Calculated properties

At the r²SCAN+rVV10 level, the Fe4N(110)/rhombohedral LaAlO3(11-20) interface, lattice match 3 (remark: this method failed a lab check: work of separation) shows a work of separation (WoS) of 2.22 J m-2.
At the r²SCAN+rVV10 level, the SiO2(100) [I-42d]/MgS(100) interface shows a work of separation (WoS) of 0.419 J m-2, a shortest film–substrate distance of 1.91 Å and a dipole-induced potential shift at the interface of 0.771 eV.